Computed values

PBEsol on r2SCAN geometries predicts that Si migration by the vacancy mechanism in TaN [P-62m] (on Ta's site, paired with a vacancy of Ta) (remark: the same calculation in r2SCAN missed its lab check; may not be converged with the cell's size) has an activation energy of diffusion at a fixed vacancy concentration of 3.85 eV.